Calculated properties

PBEsol+D3(BJ) run on BaCdCu4O6 in C2/m (remark: doubtful: it includes the strain energy of another functional's geometry) finished: energy of mixing from BaCu2O3 and CdCu2O3 in the Cmmm structure = 38.17 meV/atom